{"formula": "Mo4CP", "sg": "I422", "xc": "AM05", "density of states within about 0.4 eV of the Fermi energy [states/eV per atom]": 0.685}
{"formula": "monoclinic La5Ir2Zn5(100) slab", "sg": "C2/m, no. 12", "case": "17.2 Å slab", "xc": "r²SCAN", "work function Φ [eV]": 2.60}